DFT results

With LAK on r²SCAN geometries, we obtain for a Zn atom (bonded to 3 O; to 4 O without the defect; 1.55 Å from the defect) at an O vacancy with one H 3.6 Å away (charge -1; as H on metal; the missing O was bonded to 4 Zn; the metals nearest to the vacant site are Zn at 1.6 Å, In at 1.6 Å, Zn at 1.9 Å, Zn at 3.3 Å and Zn at 3.5 Å) in amorphous In-Ga-Zn oxide (In:Ga:Zn = 1:3:6) (remark: such values missed their lab check; a learned potential made the glass; metals trap two of the electrons, and in HSE06 such forms are almost never as stable as charge +1) a C_Q (e²qQ/h) of ⁶⁷Zn of -25.6 MHz.
Calculations on the H–Zn complex (H(i)–Zn(Al)) in alpha-aluminum(III) oxide (charge -1, spin 1/2, about C3 symmetry, nucleus: Al with 6 O at 1.86 to 1.98 Å, 2.79 Å from the atom with the most spin, mean of 6 alike) with hybrid DFT (HSE06) (remark: this charge is never the stable one; the isotropic part lacks core polarization) yield an isotropic component of the aluminum-27 hyperfine interaction of -3.02 MHz and a b(²⁷Al) = (A∥ − A_iso)/2 of 0.64 MHz.
Calculations on rock salt AlN with Mg on 37.5% of the cation sites and Mo on 12.5% of the cation sites (stress-free, one quasi-random Al24Mg18Mo6N48 cell) with r²SCAN+rVV10 (remark: this method missed its lab check; an electronic state is unsure; a structure has almost no gap, so the k-mesh may be too coarse) yield an energy difference from the wurtzite phase, E − E_wurtzite of -7.0 meV per formula unit.
Calculations on the aqueous conversion of [WO2(C7H4O3)(OH)(H2O)]⁻ (distorted octahedral, singlet, ligand bound by 1 carboxyl O and 1 phenolic O) to [WO2(C7H4O3)(OH)]⁻ (trigonal bipyramidal, singlet, ligand bound by 1 carboxyl O and 1 phenolic O) (balanced by liquid water; ligand, in any protonation state: salicylate) with LC-ωPBE-D3(BJ)/SMD//B3LYP-D4 with no outer waters (remark: not checked against measurements) yield a ΔG⦵ at 25 °C of -1.6 kJ mol⁻¹.
Calculations on an O atom (bonded to 1 Ga and 3 Zn; 3.06 Å from the defect) at interstitial H (charge -1; as H on metal; nearest metals Zn at 1.6 Å, Zn at 1.8 Å, Zn at 2.7 Å, Zn at 3.0 Å and Ga at 3.1 Å) in amorphous oxide with a metal composition of In:Ga:Zn = 1:1:4 with HSE06 on r²SCAN geometries (remark: such values missed their lab check; a learned potential made the glass; usually not the lowest form at this charge) yield a ¹⁷O quadrupolar coupling constant C_Q of 3.30 MHz.
Calculations on the third intermediate in the aqueous oxidation of the Ge-Si bond of Ge(SiH3)2(OH)-SiH3 (a cluster model of SiGe) by H2O2 with F⁻ (3 further explicit waters, etchant at 1 mol/L, its parts already together, multistep oxidation; at this point: with the bond broken and nothing in its place) with B3LYP-D4/C-PCM yield a d(Ge–Si) for the bond to the leaving group of 4.523 angstrom.
Calculations on the band of the Si-O stretch of O bonded to three La and Si (mixed with the symmetric La-O stretch of O bonded to three La and Si; one mode per cell) at the reacting site after the step O-H* + SiMe3(NMe2) → O-SiMe3* + HNMe2 on hydroxyl-covered (0001) facet of hexagonal-phase La2O3 (10.0 OH/nm²) (slab model with a cell area of 1.2 nm²) with r²SCAN+rVV10 (remark: such values missed their lab check in r2SCAN+rVV10; one of several forms of this termination; the product may have lower forms) yield an ω_harm of 952 cm^-1 and a harmonic frequency of the deuterated isotopologue (D replacing H) of 933 cm^-1.
Calculations on the gas-phase proton-transfer reaction SiHCl2OH + H2O → SiCl2(OH)2 + H2 with r²SCAN-D4//ωB97X-D3(BJ) yield an enthalpy of reaction at 298 K of -106.6 kJ mol⁻¹.